Computed values

Compound; Symmetry; System; Method; Remark; Result; lab value
Ba2NiSi3; Pmm2; -; SevenNet-l3i5 (machine-learned potential); -; V/N 24.9 Å^3/atom; -
Ba₂RuRhSi₂; P4̄m2; -; PET-MAD-S 1.6 (machine-learned potential); -; ΔHf -0.73 eV per atom; -
ZrS2; C2/m; -; r²SCAN; -; ΔHf -1.77 eV per atom; ZrS2 (P-3m1): formation enthalpy -135.3 kcal/mol, or -1.956 eV/atom (298 K)
Pb4ZnSe2Te3; R3m; -; HSE; -; ΔHf -0.46 eV per atom; -
YScCTe; P3̄m1; -; r²SCAN; -; density of states N(E) averaged over approximately EF ± 0.2 eV 0.151 states/eV per atom; -
MgHgS₂; Cm; -; r²SCAN; -; V/N 22.2 Å^3/atom; -
Sr₂Li₃Al₄Si; P4̄m2; fixed Sr₂Zn₃Al₄Si cell; GGA-PBEsol; -; density of states N(E) averaged over approximately EF ± 0.2 eV 0.450 states/eV per atom; -
AgAlSe2; P42/m; -; MACE-MPA-0 (machine-learned potential); -; ΔHf -0.59 eV per atom; -
Mg₂HgSTe₂; Imm2; -; PBEsol+D3(BJ); -; ΔHf -0.65 eV per atom; -
MgZn₄S₃Te₂; Imm2; fixed CdZn₄S₃Te₂ cell; GGA-PBEsol; without LO-TO splitting; highest-frequency Γ mode without LO–TO splitting 345 cm-1; -
NaTaO₂; P6₃/mmc; -; RPA@r2SCAN; -; ΔHf -2.43 eV per atom; -
ZrRh2Cu; Fm-3m; -; r2SCAN+D3(BJ); -; "density of states N(E) averaged over approximately EF ± 0.2 eV 0.823 states/eV per atom; Fermi-surface average of vF 2.971 10⁵ m/s"; -